First-principles data

crystal  symmetry  functional  result
tetragonal Ba2TmCu3O6  P4/mmm, tetragonal  r²SCAN+U  Ba-site V_zz 14.4 ×10²¹ V/m²; barium electric field gradient (EFG) asymmetry parameter 0.00; abs(C_Q) for Ba 82.3 MHz; highest Ba NQR frequency 41.2 MHz
orthorhombic La6SbS4  Cmcm, orthorhombic  r²SCAN+rVV10  Sb-site V_zz -10.0 ×10²¹ V/m²; antimony electric field gradient (EFG) asymmetry parameter 0.33; abs(C_Q) for Sb 132 MHz; highest Sb NQR frequency 38.7 MHz
monoclinic Mn2Pd3Zn  P2/m, monoclinic  DFT-r2SCAN  Mn-site V_zz -1.53 ×10²¹ V/m²; manganese electric field gradient (EFG) asymmetry parameter 0.19; abs(C_Q) for Mn 12.2 MHz; highest Mn NQR frequency 3.63 MHz; Zn-site V_zz -1.68 ×10²¹ V/m²; zinc electric field gradient (EFG) asymmetry parameter 0.92
cubic MgTaNi4  F-43m, cubic  DFT-r2SCAN  Mg-site V_zz 0.00 ×10²¹ V/m²; Ta-site V_zz 0.00 ×10²¹ V/m²; Ni-site V_zz -4.12 ×10²¹ V/m²; nickel electric field gradient (EFG) asymmetry parameter 0.00; abs(C_Q) for Ni 16.2 MHz; highest Ni NQR frequency 8.08 MHz
tetragonal Cr3Pd12Al  P4/mmm, tetragonal  DFT-r2SCAN  Al-site V_zz -0.24 ×10²¹ V/m²; aluminum electric field gradient (EFG) asymmetry parameter 0.00; abs(C_Q) for Al 0.853 MHz; highest Al NQR frequency 0.256 MHz
trigonal BaYAgF6  P-31c, trigonal  DFT-r2SCAN  Y-site V_zz 1.61 ×10²¹ V/m²; yttrium electric field gradient (EFG) asymmetry parameter 0.00; F-site V_zz -2.24 ×10²¹ V/m²; fluorine electric field gradient (EFG) asymmetry parameter 0.76
orthorhombic Na2SrI4  Imma, orthorhombic  r²SCAN+rVV10  Sr-site V_zz -1.85 ×10²¹ V/m²; strontium electric field gradient (EFG) asymmetry parameter 0.58; abs(C_Q) for Sr 13.7 MHz; highest Sr NQR frequency 2.21 MHz
orthorhombic BaCu5Si2  Immm, orthorhombic  DFT-r2SCAN  Ba-site V_zz -11.1 ×10²¹ V/m²; barium electric field gradient (EFG) asymmetry parameter 0.16; abs(C_Q) for Ba 63.4 MHz; highest Ba NQR frequency 31.8 MHz; Si-site V_zz -1.10 ×10²¹ V/m²; silicon electric field gradient (EFG) asymmetry parameter 0.17
cubic SrVO3  -  r²SCAN+U  Sr-site V_zz 0.00 ×10²¹ V/m²; V-site V_zz 0.00 ×10²¹ V/m²; O-site V_zz 3.57 ×10²¹ V/m²; oxygen electric field gradient (EFG) asymmetry parameter 0.00; abs(C_Q) for O 2.21 MHz; highest O NQR frequency 0.663 MHz
K2Cd2PoO6  C2/m  DFT-r2SCAN  K-site V_zz -3.32 ×10²¹ V/m²; potassium electric field gradient (EFG) asymmetry parameter 0.56; abs(C_Q) for K 4.85 MHz; highest K NQR frequency 2.55 MHz; Cd-site V_zz 7.89 ×10²¹ V/m²; cadmium electric field gradient (EFG) asymmetry parameter 0.18
hexagonal ZrNi2Ga3  P6/mmm, hexagonal  DFT-r2SCAN  Zr-site V_zz 7.11 ×10²¹ V/m²; zirconium electric field gradient (EFG) asymmetry parameter 0.00; abs(C_Q) for Zr 30.2 MHz; highest Zr NQR frequency 9.07 MHz; Ni-site V_zz -0.61 ×10²¹ V/m²; nickel electric field gradient (EFG) asymmetry parameter 0.00
hexagonal AcPd3Au2  P6/mmm, hexagonal  DFT-r2SCAN  Ac-site V_zz 24.7 ×10²¹ V/m²; actinium electric field gradient (EFG) asymmetry parameter 0.00; Pd-site V_zz -9.68 ×10²¹ V/m²; palladium electric field gradient (EFG) asymmetry parameter 0.69; abs(C_Q) for Pd 155 MHz; highest Pd NQR frequency 43.0 MHz
Mg2GeO4  Fddd  DFT-r2SCAN  Mg-site V_zz -2.97 ×10²¹ V/m²; magnesium electric field gradient (EFG) asymmetry parameter 0.07; abs(C_Q) for Mg 14.3 MHz; highest Mg NQR frequency 4.29 MHz; Ge-site V_zz -6.00 ×10²¹ V/m²; germanium electric field gradient (EFG) asymmetry parameter 0.50
monoclinic Ba6Rh2AsI3  C2/m, monoclinic  r²SCAN+rVV10  Rh-site V_zz -0.89 ×10²¹ V/m²; rhodium electric field gradient (EFG) asymmetry parameter 0.05; As-site V_zz 4.06 ×10²¹ V/m²; arsenic electric field gradient (EFG) asymmetry parameter 0.04; abs(C_Q) for As 30.6 MHz; highest As NQR frequency 15.3 MHz
tetragonal La2Au4AlGe3  P-4m2, tetragonal  DFT-r2SCAN  La-site V_zz 4.62 ×10²¹ V/m²; lanthanum electric field gradient (EFG) asymmetry parameter 0.95; abs(C_Q) for La 23.0 MHz; highest La NQR frequency 4.46 MHz; Al-site V_zz -2.34 ×10²¹ V/m²; aluminum electric field gradient (EFG) asymmetry parameter 0.00
monoclinic SnP2O7  P2_1/c, monoclinic  DFT-r2SCAN  Sn-site V_zz -0.57 ×10²¹ V/m²; tin electric field gradient (EFG) asymmetry parameter 0.41
tetragonal Sr2RhAgN  P4/mmm, tetragonal  DFT-r2SCAN  Ag-site V_zz -3.53 ×10²¹ V/m²; silver electric field gradient (EFG) asymmetry parameter 0.00; N-site V_zz -3.81 ×10²¹ V/m²; nitrogen electric field gradient (EFG) asymmetry parameter 0.00; abs(C_Q) for N 1.88 MHz; highest N NQR frequency 1.41 MHz
CaGa2Te4  I-4  r²SCAN+rVV10  Ca-site V_zz 1.84 ×10²¹ V/m²; calcium electric field gradient (EFG) asymmetry parameter 0.00; abs(C_Q) for Ca 1.81 MHz; highest Ca NQR frequency 0.388 MHz; Te-site V_zz -29.9 ×10²¹ V/m²; tellurium electric field gradient (EFG) asymmetry parameter 0.72
monoclinic Ba2CuAgN  P2_1/m, monoclinic  r²SCAN+rVV10  Cu-site V_zz -8.13 ×10²¹ V/m²; copper electric field gradient (EFG) asymmetry parameter 0.78; abs(C_Q) for Cu 43.3 MHz; highest Cu NQR frequency 23.7 MHz; Ag-site V_zz -15.3 ×10²¹ V/m²; silver electric field gradient (EFG) asymmetry parameter 0.31
trigonal Cs3CaHg2F9  P-3m1, trigonal  DFT-r2SCAN  Ca-site V_zz 0.115 ×10²¹ V/m²; calcium electric field gradient (EFG) asymmetry parameter 0.00; abs(C_Q) for Ca 0.114 MHz; highest Ca NQR frequency 0.024 MHz
CaCu2AlS4  I-42m  DFT-r2SCAN  S-site V_zz -6.28 ×10²¹ V/m²; sulfur electric field gradient (EFG) asymmetry parameter 0.76; abs(C_Q) for S 10.5 MHz; highest S NQR frequency 5.76 MHz
cubic perovskite CsHgF3  -  DFT-r2SCAN  Cs-site V_zz 0.00 ×10²¹ V/m²; Hg-site V_zz 0.00 ×10²¹ V/m²; F-site V_zz 12.0 ×10²¹ V/m²; fluorine electric field gradient (EFG) asymmetry parameter 0.00
Y4MgNi  F-43m  DFT-r2SCAN  Mg-site V_zz -0.14 ×10²¹ V/m²; magnesium electric field gradient (EFG) asymmetry parameter 0.00; abs(C_Q) for Mg 0.666 MHz; highest Mg NQR frequency 0.200 MHz; Ni-site V_zz 7.48 ×10²¹ V/m²; nickel electric field gradient (EFG) asymmetry parameter 0.00
orthorhombic Sc11Ni4Zn9  Cmmm, orthorhombic  DFT-r2SCAN  Ni-site V_zz 7.24 ×10²¹ V/m²; nickel electric field gradient (EFG) asymmetry parameter 0.62; abs(C_Q) for Ni 28.4 MHz; highest Ni NQR frequency 15.1 MHz